Hf2GaAl6 (C2/m)
functional: r2SCAN
N(EF) with SOC: 0.29 per eV per atom

CaMg2Ge2 (P4/nmm)
functional: r2SCAN
unscreened Drude plasma frequency ħω_p: 4.70 eV
lowest bare plasma energy over all polarisations: 0.84 eV
first (lowest) plasmon energy: 1.65 eV
spectral width of the transmission window above the plasmon: 0.00 eV
solar absorptance at zero transmittance: 46 %
T_vis of a 10 nm film: 26 %